| crystal | space group | case | method | remark | result |
|---|---|---|---|---|---|
| Eu2PdH4 | Pnma | (010) surface, ending in H over Eu2PdH2 | DFT (r2SCAN) | - | surface energy γ 0.6 J/m² |
| SrSnO3 | Imma | (011) surface, ending in O over Sn, from the bulk band edges | DFT (r2SCAN) | - | electron affinity χ 5.2 eV |
| Bi2Mg4O9 | P-3c1 | Li on Mg's site, site 4d at 1/3 2/3 0.31 | r2SCAN with HSE06 band edges | - | number of unpaired electrons (q = +2) 1; number of unpaired electrons (q = +1) 0.00; number of unpaired electrons (q = 0) 1; number of unpaired electrons (q = -1) 0.00 |
| YSbSe3 | P21/m | interstitial Sb | r2SCAN+rVV10 with HSE06 band edges | further charges may be stable | number of unpaired electrons (q = +3) 0.00; number of unpaired electrons (q = 0) 1; number of unpaired electrons (q = -1) 0.00 |
| BaCu2SnS4 | P3121 | F on S's site, site 6c at 0.06 0.56 0.05 | r2SCAN with HSE06 band edges | - | (1−/1+) thermodynamic transition level above the valence band edge 0.88 eV; (1−/1+) thermodynamic transition level below the conduction band edge 0.72 eV |
| BaCa₂MgSi₂O₈ | P-3, trigonal | silicon vacancy | r2SCAN with HSE06 band edges | - | ZPL position for hole capture by a center of charge -4 3.50 eV; Franck-Condon shift d_FC for capture of a hole by a center of charge -4 1.08 eV; mean phonon energy of the q → q + 1 hole-capture transition with q = -4 45 meV; lower-bound Huang-Rhys factor for capture of a hole by the defect with charge -4 24.0; classical hole capture barrier (q = -4) 1.35 eV; PL band maximum ħω_max for radiative capture of a VBM hole in charge state -4 2.41 eV |
| ZrSiO4 | I41/amd | La on Zr's site next to P on Si's site | hybrid DFT (HSE06) | - | net magnetic moment of the defect with charge +1 1 μB; net magnetic moment of the defect with charge 0 0 μB; net magnetic moment of the defect with charge -2 0 μB |
| ordered Ga₀.₂₅Al₀.₇₅N(100) slab | Pmn2₁, orthorhombic | GaAlN₂-terminated, with Al₂N₂ beneath, from the bulk band edges | hybrid DFT (HSE06) | - | IP 6.7 eV |
| Ba₂SrTeO₆(01-12) slab | R-3, rhombohedral | O-terminated, with 2 Ba beneath, from the bulk band edges | hybrid DFT (HSE06) | - | IP 5.2 eV |
| OsSbSe | P2₁/c, monoclinic | osmium vacancy | r2SCAN with HSE06 band edges | further charges may be stable | number of unpaired electrons (q = 0) 0.00; number of unpaired electrons (q = -1) 1; number of unpaired electrons (q = -2) 0.00; number of unpaired electrons (q = -3) 1 |
| calcium selenogallate (CaGa₂Se₄) | I422, tetragonal | selenium vacancy, at the defect's most favorable μ limit | r2SCAN+rVV10 with HSE06 band edges | further charges may be stable | defect formation energy with E_F halfway between the VBM and CBM 1.92 eV |
| double perovskite Sr₂YSbO₆ | - | substitutional lithium on the strontium site | hybrid DFT (HSE06) | further charges may be stable | (1−/1+) thermodynamic transition level above the valence band edge 0.68 eV; (1−/1+) thermodynamic transition level below the conduction band edge 5.09 eV |